First-principles data

PBEsol run on β-Si3N4(0001) with 6.0 F and 6.0 NH per nm², band of the antisymmetric Si-N stretch of NH bonded to two Si (mixed with the bend of NH bonded to two Si; motion of the slab's own bonds; 9 modes per cell), 1.5 nm² surface cell (remark: not checked against measurements; rough, from few k-points) finished: sum of the two in-plane components of the infrared intensity per cell = 3000 km/mol
rev-vdW-DF2 run on SiO2 (amorphous, surface OH: 4.1 nm⁻²), band of the C-C stretch of CH3 bonded to C (mixed with the wag of CH2 bonded to C and Si; one mode per cell) at the reacting site after the step O-H* + Si(nPr)(OMe)3 → O-Si(nPr)(OMe)2* + MeOH, 1.5 nm² surface cell (remark: not checked against measurements; one small patch, and a learned potential made the glass; the product may have lower forms) finished: I_IR per cell (E ⊥ surface) = 0.2 km/mol
PBEsol run on clean Si(001)-(2×1) surface, band of the bend of SiH bonded to three Si (2 modes per cell) at the reacting site after the step NH3(g) → NH2* + H* (at the two atoms of one dimer (bare Si and bare Si)), 2.4 nm² surface cell (remark: not checked against measurements; the product may have lower forms; rough, from few k-points) finished: sum of the two in-plane components of the infrared intensity per cell = 780 km/mol
rev-vdW-DF2 run on hydroxylated α-Al2O3(0001) surface with 15.3 bridging OH groups per nm², band of the C-H stretch of CH3 bonded to O (one mode per cell) at the reacting site after the step O-H* + Hf(MeCp)2Me(OMe) → O-Hf(MeCp)2(OMe)* + CH4, 1.4 nm² surface cell (remark: not checked against measurements; the product may have lower forms) finished: I_IR per cell (E ⊥ surface) = 12 km/mol
r²SCAN+rVV10 run on pristine Ru(0001), band of the antisymmetric deformation of CH3 bonded to N (mixed with the umbrella of CH3 bonded to N; the higher in wavenumber of 2 such; 2 modes per cell) at the reacting site before the step NMe2* + H* → HNMe2 (earlier: HNMe2 dissociates at a bond to H), 1.0 nm² surface cell (remark: not checked against measurements) finished: I_IR per cell (E ⊥ surface) = 1.4 km/mol
rev-vdW-DF2 run on (2×1)-reconstructed Ge(100) surface with each dimer capped by one OH and one H and all OH on the same side of the row, band of the Ge-H stretch of GeH bonded to three Ge (one mode per cell) at the reacting site before the step O-H* + Hf(NMe2)4 → O-Hf(NMe2)3* + HNMe2, 1.3 nm² surface cell (remark: not checked against measurements) finished: I_IR per cell (E ⊥ surface) = 19 km/mol
PBEsol run on clean AlN(10-10), band of the wag of NH2 bonded to Al and N (one mode per cell) at the reacting site after the step N2H4(g) → N2H3* + H* (at two bonded surface atoms (bare Al and bare N)), 1.2 nm² cell (remark: not checked against measurements; the product may have lower forms; rough, from few k-points) finished: sum of the two in-plane components of the infrared intensity per cell = 55 km/mol
rev-vdW-DF2 run on hydroxylated monoclinic HfO2(-111) slab carrying 2.3 bridging and 2.3 terminal OH groups per square nanometer, band of the antisymmetric Hf-O stretch of O bonded to two Hf (mixed with the skeletal bend at Hf bonded to seven O; one mode per cell) at the reacting site after the step O-H* + Hf(OMe)4 → O-Hf(OMe)3* + MeOH, 1.3 nm² surface cell (remark: not checked against measurements; the product may have lower forms) finished: I_IR per cell (E ⊥ surface) = 90 km/mol
r²SCAN+rVV10 run on clean AlAs(110), band of the rock of CH3 bonded to C (the highest in wavenumber of 3 such; one mode per cell) at the reacting site after the step AsH2C(CH3)3(g) → AsHC(CH3)3* + H* (at two bonded surface atoms (bare Al and bare As)), 1.4 nm² surface cell (remark: not checked against measurements; the product may have lower forms) finished: I_IR per cell (E ⊥ surface) = 18 km/mol
PBEsol run on hydroxylated MgO(111), with 13.1 bridging OH per nm², band of the antisymmetric Mo-O stretch of O bonded to Mo (one mode per cell) at the reacting site after the step O-H* + MoO2Cl2 → O-MoO2Cl* + HCl, 0.9 nm² surface cell (remark: not checked against measurements; the product may have lower forms; rough, from few k-points) finished: sum of the two in-plane components of the infrared intensity per cell = 260 km/mol